{"formula": "AlH2(N(CH3)2) adsorbed on Al/Cu-terminated η2-CuAl(001) (axes b < c < a)", "xc": "rev-vdW-DF2", "shortest adsorbate-to-substrate Al–Cu bond distance [Å]": 2.56, "minimum Al(ads)-Al(surf) bond distance [Å]": 2.69, "shortest adsorbate-to-substrate N–Al bond distance [Å]": 2.00, "shortest adsorbate-to-substrate H–Al bond distance [Å]": 1.71, "d(Al–N) in the adsorbate [Å]": 1.98, "d(C–N) in the adsorbate [Å]": 1.49}
{"formula": "AlCpI adsorbed on Al/Cu-terminated θ-CuAl2(101)", "xc": "rev-vdW-DF2", "remark": "some starts fell apart, so it may be short-lived", "shortest adsorbate-to-substrate Al–Cu bond distance [Å]": 2.29, "minimum Al(ads)-Al(surf) bond distance [Å]": 2.88, "shortest adsorbate-to-substrate C–Al bond distance [Å]": 2.43, "d(Al–C) in the adsorbate [Å]": 2.14, "max. C-C bond length (adsorbate) [Å]": 1.45, "d(Al–I) in the adsorbate [Å]": 2.59}